Simulation summary

ZnCo3Al2 (space group P4/mmm), on the lattice of MgCo3Al2 by DFT-PBEsol → basal-plane resistivity due to electron-phonon scattering at 300 K 5.514 micro-ohm cm, 300 K lattice-scattering resistivity along c 7.630 micro-ohm cm, electron-phonon coupling constant λ 0.067, electron mean free path λ (300 K) 27.95 nm
TlBiSe2 (thallium bismuth diselenide) (space group R3m) by DFT-PBEsol → lowest Γ-point phonon frequency excluding acoustic modes (imaginary reported as negative) 43.29 cm^-1